Formula & Symmetry & System & experiment & Theory & Remark & Result \\
\hline
RaB2SnO6 & R-3, rhombohedral & N_O center, substitution level 1/18 & - & HSE & - & substitution energy 4.88 eV \\
cubic perovskite BaMoO3 & - & K_Ba center, K doping level: 12.5% & - & optB88-vdW & doubtful & density of electronic states g(E) within roughly 0.4 eV on either side of the Fermi level 0.370 states/eV per atom \\
HfZrMoN3 & P-6m2, hexagonal & v_Mo^0 center, 48-atom host supercell & - & GGA-PBEsol & - & density of electronic states g(E) within roughly 0.4 eV on either side of the Fermi level 0.484 states/eV per atom \\
BeHg2Te3 & P3m1, trigonal & Ag_Hg center (site 2 of 4), Ag doping level: 25% & - & r²SCAN & - & cell parameter a 4.328 Å; length of lattice vector c 22.26 Å; average distance from the dopant site to its 4 nearest neighbors 2.743 Å; relative variation of the volume per atom -3.272 % \\
B4 MgSe & - & Ga_Mg center, substitution level 1/24 & - & r2SCAN+D3(BJ) & doubtful: it includes the strain energy of another functional's geometry & substitution energy 2.86 eV \\
YSc2Pd4Zn & R-3m, rhombohedral & Li_Zn center, substitution level 1/4 & - & GGA-PBEsol & - & density of electronic states g(E) within roughly 0.4 eV on either side of the Fermi level 0.610 states/eV per atom \\
Co3Cu3Sn2 & Pmmm & - & - & BEEF-vdW & doubtful & total magnetic moment per atom 0.21 μB/atom \\
RbHS & R3m, rhombohedral & - & - & GGA-PBEsol & - & theoretical widest band gap in the vicinity of the Fermi level 3.026 eV; theoretical occupied-unoccupied gap 3.026 eV \\
rutile RuO2 & - & Zr_Ru center, Zr doping level: 12.5% & - & r²SCAN & - & density of electronic states g(E) within roughly 0.4 eV on either side of the Fermi level 0.590 states/eV per atom \\
GeO & Pmn21, orthorhombic & - & GeO (phase not stated): formation enthalpy -261.9 kJ/mol (298.15 K, brown form) & rVV10 & - & formation energy from the elements -1.29 eV/atom \\
Zr7TiN8 & P4/mmm & neutral Zr vacancy (site 1 of 3), 32-atom cell & - & r2SCAN+SOC & - & density of electronic states g(E) within roughly 0.4 eV on either side of the Fermi level 0.342 states/eV per atom \\
ordered Ba0.5Sr0.25Ca0.25Se0.25S0.75 & Pm, monoclinic & - & - & PET-MAD-S 1.6 (machine-learned potential) & - & arithmetic mean of the Voigt and Reuss shear moduli 30.18 GPa; Hill-averaged Young's modulus 75.05 GPa; maximum zone-centre phonon frequency ω_max of the modelled cell 242.2 cm⁻¹; formation energy referenced to the P2/m phases of Ba2SrCaSe4 and Ba2SrCaS4 3.811 meV/atom; Poisson's ratio (Voigt–Reuss–Hill average) 0.243; longitudinal wave speed c_L in a polycrystal 4.708 km/s \\
Sr2CoNbO6 & Fm-3m, cubic & Sn_Co center, substitution level 1/4 & - & r²SCAN & - & largest local magnetic moment (spin contribution) 2.978 μB \\
ordered Sr0.5Ca0.5UO4 & P2/m, monoclinic & v_O^0 center (site 3 of 4), 24-atom host supercell & - & GGA-PBEsol & - & total spin magnetic moment of the cell 2.001 μB \\
Mg4Ag3Ga & P4/mmm, tetragonal & Cd_Ag center (site 2 of 2), substitution level 1/12 & - & PET-MAD-S 1.6 (machine-learned potential) & doubtful: it relaxed to a cell whose proportions differ from the given one's by over 8% & substitution energy 0.27 eV \\
Ti3Mo13 & Amm2 & - & - & GGA-PBEsol & - & density of electronic states g(E) within roughly 0.4 eV on either side of the Fermi level 0.613 states/eV per atom \\
AgSeSTaO7 & Ama2, orthorhombic & - & - & rev-vdW-DF2 & - & formation energy referenced to the Cmcm phases of AgSe2TaO7 and AgS2TaO7 3.194 meV/atom \\
L12 VIr3 & - & (311) surface plane, slab thickness = 6.9 Å & - & HSE12s & - & density of electronic states g(E) within roughly 0.2 eV on either side of the Fermi level 0.716 states/eV per atom \\
Nb4Pt & C2/m, monoclinic & (001) surface plane, slab thickness = 8.2 Å & - & GGA-PBEsol & - & density of electronic states g(E) within roughly 0.2 eV on either side of the Fermi level 1.065 states/eV per atom \\
Ti4Mo & P21/m & (010) surface, 8.7 Å film & - & GGA-PBEsol & - & electron work function 4.36 eV \\
Ba2MgBi2 & Ibam & - & - & GGA-PBEsol & - & volume 38.6 Å^3/atom \\
Ta3Mo & P4/nmm, tetragonal & (100) surface plane, slab thickness = 9.7 Å & - & GGA-PBEsol & - & surface energy per unit area 3.27 J/m^2 \\
RuAgCu2 & - & (11-20)-oriented film, ~8 Å thick & - & HISS & doubtful & electron work function 4.13 eV \\
Mg3SeTe2 & Cc, monoclinic & (010) surface plane, slab thickness = 20.0 Å & - & LAK & - & conduction band minimum below the vacuum level 2.86 eV \\